Simulation summary

compound; symmetry; case; method; ideal strength under tension parallel to c [GPa]; tensile strain at maximum stress [%]
V₅Os₃B₁₂; No. 187; along: 0 0 1; DFT-r2SCAN; 55.0; 24
V9Os3Ir2B22; P-6m2; along: 0 0 1; DFT-r2SCAN; 51.2; 20
HfN (hafnium nitride); No. 166; along: 0 0 1; DFT-r2SCAN; 69.8; 24